Calculated properties

Crystal, Symmetry, Theory, Result
tavorite-type Li2FeVP2O8F2, -, r²SCAN+U, effective electron mass at 7° to the c direction 21 m0
Ag3MoCl7, Cm, r²SCAN+U+rVV10, b-axis electron effective mass 0.73 m0; me* at 8° from the (100) plane normal 3.4 m0; effective electron mass at 8° to the c direction 5.2 m0